First-principles data

We ran HISS on MgPbHg2S4 in I-42m and found that its lowest ω_opt(Γ) (< 0 if imaginary) is 25.07 cm⁻¹. We ran rVV10 on MgTiIrZn in F-43m and found that its density of states N(E) averaged over approximately EF ± 0.2 eV is 0.794 states/eV per atom and its Fermi-surface average of vF is 3.082 10⁵ m/s. We ran HSE06 on rhombohedral LaFeO3 in R-3c (+2.4% biaxial strain in the (0001) plane, other dimensions held) and found that its theoretical band gap is 2.06 eV. We ran optB86b-vdW on sodium manganese trichloride (NaMnCl₃) in R-3 (+3% biaxial (11-20) strain at constant perpendicular cell length) and found that its magnetic moment is 1.00 μ_B/atom.